- amorphous 2:1:1 indium-gallium-zinc oxide, Ga atom (bonded to 4 O; 3.10 Å from the defect) at an O vacancy with one H 2.9 Å away (charge -1; as H on metal; the missing O was bonded to 2 In, 1 Ga and 1 Zn; the metals nearest to the vacant site are Ga at 1.6 Å, In at 1.9 Å, Zn at 2.3 Å, In at 2.3 Å and Zn at 3.0 Å): r2SCAN (remark: not checked against measurements; a learned potential made the glass; it may ionize in a larger cell; metals trap two of the electrons, and in HSE06 such forms are almost never as stable as charge +1; without the cell's charged background, about 0.2 eV higher per unit of positive charge; with the core hole its sign may differ) initial-state Ga 1s binding-energy shift (relative to its element's mean in the defect-free film) -0.34 eV, initial-state Ga 1s binding-energy shift (relative to the same atom without the defect) -0.14 eV
- indium gallium oxide (amorphous, 1 In per 2 Ga), Ga atom (with a share of the trapped electrons; neighbours O at 1.85, 1.93 and 2.02 Å; nearest metal Ga at 2.47 Å; 1.75 Å from the defect) at an O vacancy holding one H (charge -1; as H on metal; the missing O was bonded to 2 Ga; nearest metals Ga at 1.4 Å, Ga at 1.7 Å, Ga at 2.6 Å, In at 2.9 Å and In at 3.5 Å): r2SCAN (remark: not checked against measurements; a learned potential made the glass; metals trap two of the electrons, and in HSE06 such forms are almost never as stable as charge +1; without the cell's charged background, about 0.2 eV higher per unit of positive charge; with the core hole its sign may differ) initial-state Ga 1s binding-energy shift (relative to its element's mean in the defect-free film) -0.04 eV, initial-state Ga 1s binding-energy shift (relative to the same atom without the defect) -0.18 eV
- amorphous InGaZnO4 (cooled at 270 K/ps), Ga atom (bonded to 4 O and 1 H; to 4 O without the defect; 1.85 Å from the defect) at an O vacancy with one H 2.7 Å away (charge -1; as H on metal; the missing O was bonded to 1 In, 1 Ga and 1 Zn; the metals nearest to the vacant site are In at 1.3 Å, Ga at 1.6 Å, Zn at 2.7 Å, In at 3.1 Å and Ga at 3.4 Å): r2SCAN (remark: not checked against measurements; a learned potential made the glass; metals trap two of the electrons, and in HSE06 such forms are almost never as stable as charge +1; without the cell's charged background, about 0.2 eV higher per unit of positive charge; with the core hole its sign may differ) initial-state Ga 1s binding-energy shift (relative to its element's mean in the defect-free film) 0.40 eV, initial-state Ga 1s binding-energy shift (relative to the same atom without the defect) 0.02 eV
- gallium zinc oxide (amorphous, 1 Ga per 1 Zn), Ga atom (bonded to 4 O; 3.04 Å from the defect) at an O vacancy with one H 2.8 Å away (charge -1; as H on metal; the missing O was bonded to 2 Ga and 1 Zn; the metals nearest to the vacant site are Ga at 1.5 Å, Zn at 1.9 Å, Ga at 2.1 Å, Zn at 3.3 Å and Ga at 3.4 Å): r2SCAN (remark: not checked against measurements; a learned potential made the glass; metals trap two of the electrons; without the cell's charged background, about 0.2 eV higher per unit of positive charge; with the core hole its sign may differ) initial-state Ga 1s binding-energy shift (relative to its element's mean in the defect-free film) -0.11 eV, initial-state Ga 1s binding-energy shift (relative to the same atom without the defect) -0.03 eV
- gallium zinc oxide (amorphous, 2 Ga per 1 Zn), Ga atom (bonded to 4 O; 3.72 Å from the defect) at an O vacancy (charge 0; the missing O was bonded to 3 Ga; nearest metals Ga at 1.4 Å, Ga at 1.5 Å, Ga at 2.8 Å, Ga at 3.4 Å and Ga at 3.6 Å): r2SCAN (remark: not checked against measurements; a learned potential made the glass; includes a lasting rearrangement of the glass; with the core hole its sign may differ) initial-state Ga 1s binding-energy shift (relative to its element's mean in the defect-free film) -0.29 eV, initial-state Ga 1s binding-energy shift (relative to the same atom without the defect) -0.23 eV
- amorphous Ga2O3, Ga atom (bonded to 4 O; 3.04 Å from the defect) at interstitial H (charge -1; as H on metal; nearest metals Ga at 1.5 Å, Ga at 2.5 Å, Ga at 2.8 Å, Ga at 3.0 Å and Ga at 3.2 Å): r2SCAN (remark: not checked against measurements; a learned potential made the glass; usually not the lowest form at this charge; includes a lasting rearrangement of the glass; without the cell's charged background, about 0.2 eV higher per unit of positive charge; with the core hole its sign may differ) initial-state Ga 1s binding-energy shift (relative to its element's mean in the defect-free film) 0.26 eV, initial-state Ga 1s binding-energy shift (relative to the same atom without the defect) 0.13 eV
- indium gallium oxide (amorphous, 2 In per 1 Ga), Ga atom (bonded to 4 O; 3.99 Å from the defect) at interstitial H (charge -1; as H on metal; nearest metals Ga at 1.7 Å, In at 1.9 Å, In at 2.9 Å, In at 3.2 Å and Ga at 3.6 Å): r2SCAN (remark: not checked against measurements; a learned potential made the glass; usually not the lowest form at this charge; without the cell's charged background, about 0.2 eV higher per unit of positive charge; with the core hole its sign may differ) initial-state Ga 1s binding-energy shift (relative to its element's mean in the defect-free film) -0.10 eV, initial-state Ga 1s binding-energy shift (relative to the same atom without the defect) 0.01 eV
- amorphous In-Ga oxide (In:Ga = 1:1), Ga atom (bonded to 4 O; 3.19 Å from the defect) at interstitial H (charge -1; as a hydroxyl; nearest metals Ga at 2.6 Å, In at 2.6 Å, In at 2.6 Å, Ga at 3.1 Å and In at 3.2 Å): r2SCAN (remark: not checked against measurements; a learned potential made the glass; it may ionize in a larger cell; metals trap two of the electrons, and in HSE06 such forms are almost never as stable as charge +1; includes a lasting rearrangement of the glass; without the cell's charged background, about 0.2 eV higher per unit of positive charge; with the core hole its sign may differ) initial-state Ga 1s binding-energy shift (relative to its element's mean in the defect-free film) -0.47 eV, initial-state Ga 1s binding-energy shift (relative to the same atom without the defect) -0.04 eV
- amorphous 2:3:1 indium-gallium-zinc oxide, Ga atom (bonded to 4 O; to 5 O without the defect; 3.90 Å from the defect) at an O vacancy holding one H (charge +1; as H on metal; the missing O was bonded to 1 In, 1 Ga and 2 Zn; nearest metals Zn at 1.9 Å, Zn at 2.0 Å, Ga at 2.1 Å, In at 2.4 Å and In at 3.3 Å): r2SCAN (remark: not checked against measurements; a learned potential made the glass; without the cell's charged background, about 0.2 eV higher per unit of positive charge; with the core hole its sign may differ) initial-state Ga 1s binding-energy shift (relative to its element's mean in the defect-free film) -0.13 eV, initial-state Ga 1s binding-energy shift (relative to the same atom without the defect) -0.16 eV
- amorphous 1:2:1 indium-gallium-zinc oxide, Ga atom (bonded to 5 O; 2.56 Å from the defect) at interstitial H (charge +1; as a hydroxyl; nearest metals Zn at 2.3 Å, In at 2.4 Å, Ga at 2.6 Å, In at 2.6 Å and Ga at 2.8 Å): r2SCAN (remark: not checked against measurements; a learned potential made the glass; without the cell's charged background, about 0.2 eV higher per unit of positive charge; with the core hole its sign may differ) initial-state Ga 1s binding-energy shift (relative to its element's mean in the defect-free film) 0.22 eV, initial-state Ga 1s binding-energy shift (relative to the same atom without the defect) 0.13 eV
- gallium zinc oxide (amorphous, 5 Ga per 1 Zn), Ga atom (bonded to 4 O; 3.61 Å from the defect) at interstitial H (charge -1; as H on metal; nearest metals Zn at 1.6 Å, Ga at 1.7 Å, Ga at 3.0 Å, Ga at 3.1 Å and Ga at 3.6 Å): r2SCAN (remark: not checked against measurements; a learned potential made the glass; usually not the lowest form at this charge; without the cell's charged background, about 0.2 eV higher per unit of positive charge; with the core hole its sign may differ) initial-state Ga 1s binding-energy shift (relative to its element's mean in the defect-free film) -0.16 eV, initial-state Ga 1s binding-energy shift (relative to the same atom without the defect) 0.05 eV
- amorphous 10:1:1 indium-gallium-zinc oxide, Ga atom (bonded to 5 O; 3.66 Å from the defect) at interstitial H (charge +1; as a hydroxyl; nearest metals In at 2.7 Å, In at 2.7 Å, In at 2.7 Å, In at 3.2 Å and In at 3.2 Å): r2SCAN (remark: not checked against measurements; a learned potential made the glass; the structure isn't a minimum in HSE06; without the cell's charged background, about 0.2 eV higher per unit of positive charge; with the core hole its sign may differ) initial-state Ga 1s binding-energy shift (relative to its element's mean in the defect-free film) -0.30 eV, initial-state Ga 1s binding-energy shift (relative to the same atom without the defect) 0.07 eV
- amorphous 3:2:1 indium-gallium-zinc oxide, Ga atom (bonded to 4 O; 2.73 Å from the defect) at interstitial H (charge +1; as a hydroxyl; nearest metals Ga at 2.4 Å, In at 2.6 Å, Ga at 2.7 Å, Ga at 3.1 Å and Ga at 3.2 Å): r2SCAN (remark: not checked against measurements; a learned potential made the glass; includes a lasting rearrangement of the glass; without the cell's charged background, about 0.2 eV higher per unit of positive charge; with the core hole its sign may differ) initial-state Ga 1s binding-energy shift (relative to its element's mean in the defect-free film) 0.14 eV, initial-state Ga 1s binding-energy shift (relative to the same atom without the defect) 0.05 eV
- gallium zinc oxide (amorphous, 1 Ga per 2 Zn), Ga atom (bonded to 4 O; 2.59 Å from the defect) at interstitial H (charge +1; as a hydroxyl; nearest metals Zn at 2.3 Å, Zn at 2.5 Å, Ga at 2.6 Å, Zn at 2.8 Å and Zn at 2.9 Å): r2SCAN (remark: not checked against measurements; a learned potential made the glass; without the cell's charged background, about 0.2 eV higher per unit of positive charge; with the core hole its sign may differ) initial-state Ga 1s binding-energy shift (relative to its element's mean in the defect-free film) 0.35 eV, initial-state Ga 1s binding-energy shift (relative to the same atom without the defect) 0.41 eV
- amorphous 1:1:4 indium-gallium-zinc oxide, Ga atom (bonded to 4 O; 3.73 Å from the defect) at an O vacancy (charge +2; the missing O was bonded to 1 In and 2 Zn; nearest metals Zn at 1.9 Å, Zn at 2.2 Å, Zn at 2.6 Å, In at 3.0 Å and In at 3.4 Å): r2SCAN (remark: not checked against measurements; a learned potential made the glass; without the cell's charged background, about 0.2 eV higher per unit of positive charge; with the core hole its sign may differ) initial-state Ga 1s binding-energy shift (relative to its element's mean in the defect-free film) -0.10 eV, initial-state Ga 1s binding-energy shift (relative to the same atom without the defect) -0.14 eV
- amorphous 1:4:1 indium-gallium-zinc oxide, Ga atom (bonded to 4 O; 3.36 Å from the defect) at an O vacancy (charge +2; the missing O was bonded to 3 Ga; nearest metals Ga at 1.7 Å, Ga at 2.3 Å, Ga at 2.3 Å, Ga at 3.4 Å and Ga at 3.6 Å): r2SCAN (remark: not checked against measurements; a learned potential made the glass; without the cell's charged background, about 0.2 eV higher per unit of positive charge; with the core hole its sign may differ) initial-state Ga 1s binding-energy shift (relative to its element's mean in the defect-free film) -0.01 eV, initial-state Ga 1s binding-energy shift (relative to the same atom without the defect) 0.14 eV